compound & system & method & remark & stable charge state q at E$_F$ = E$_V$ (4H-SiC) [e] & stable charge state for E$_F$ at the 4H-SiC conduction band minimum [e] \\
\hline
C vacancy near the interface of nitridated SiO$_2$ with the polar faces of 4H-SiC & 3.2 Å into the 4H-SiC from interface 2, the C face, (000-1), of 4H-SiC against nitrided SiO2, at a site bonded to 4 Si & HSE06 & one site in one model; shallow levels aren't counted; includes a wider rearrangement of the stack; the carrier is trapped on other atoms nearby; involves a charge that breaks a bond of the interface's own & 2 & -2 \\